Crystal & Space group & Case & Functional & D(E) averaged from about 0.4 eV below to about 0.4 eV above EF [states/eV per atom] \\
\hline
Hf3Ni4Si2 & P31m & neutral Hf vacancy, 27-atom cell & DFT-PBEsol & 0.725 \\